Calculated properties

WC predicts that hexagonal ZrN (space group P63/mmc, #194) ((0001) biaxial strain, ε_∥ = -4.5%, ε_⊥ = 0) has a frequency of the lowest Γ-point optical mode (negative values denote imaginary frequencies) of 210.1 cm-1.

GFN1-xTB (tight binding) predicts that trigonal ordered Si0.5Ge0.5 (space group P3m1, #156) (+1% (10-10) biaxial strain) has a frequency of the lowest Γ-point optical mode (negative values denote imaginary frequencies) of 56.30 cm-1.

PET-OMat-S (machine-learned potential) predicts that rhombohedral TiBiRu2O6 (space group R3, #146) has a frequency of the lowest Γ-point optical mode (negative values denote imaginary frequencies) of 93.16 cm-1.

r2SCAN predicts that zinc-blende GeC (space group F-43m) (+2.4% uniaxial strain along [111]) has a frequency of the lowest Γ-point optical mode (negative values denote imaginary frequencies) of 637.8 cm-1, a mean high-frequency relative permittivity of 7.697, an orientationally averaged refractive index in the long-wavelength limit of 2.774 and an extraordinary minus ordinary refractive index of 0.079.

PBEsol predicts that tetragonal Y2PtZn (space group P4/mmm, #123) has a frequency of the lowest Γ-point optical mode (negative values denote imaginary frequencies) of 85.96 cm-1.

PET-MAD-S 1.6 (machine-learned potential) gives rhombohedral Tl4C3 (space group R-3m, #166) a frequency of the lowest Γ-point optical mode (negative values denote imaginary frequencies) of 27.29 cm-1.

PBE gives trigonal CdZn2S3 (space group P3m1, #156) (+1.2% (0001) biaxial strain) a frequency of the lowest Γ-point optical mode (negative values denote imaginary frequencies) of 46.73 cm-1, a mean high-frequency relative permittivity of 6.104 and an orientationally averaged refractive index in the long-wavelength limit of 2.470.

SevenNet-l3i5 (machine-learned potential) predicts that Ag2CdIn (space group Pmm2) has a frequency of the lowest Γ-point optical mode (negative values denote imaginary frequencies) of 48.39 cm-1.

MS2 gives a nanosheet of WS2 a frequency of the lowest Γ-point optical mode (negative values denote imaginary frequencies) of 303.8 cm-1.

PET-OMAD-S (machine-learned potential) gives orthorhombic Ru2IrAg (space group Pmm2, #25) a frequency of the lowest Γ-point optical mode (negative values denote imaginary frequencies) of 42.63 cm-1.

PBEsol predicts that tetragonal Pb3S2Se (space group I4/mmm, #139) has a frequency of the lowest Γ-point optical mode (negative values denote imaginary frequencies) of 29.13 cm-1.

SevenNet-l3i5 (machine-learned potential) predicts that orthorhombic BaSrCuO3 (space group Imm2, #44) has a frequency of the lowest Γ-point optical mode (negative values denote imaginary frequencies) of 96.17 cm-1.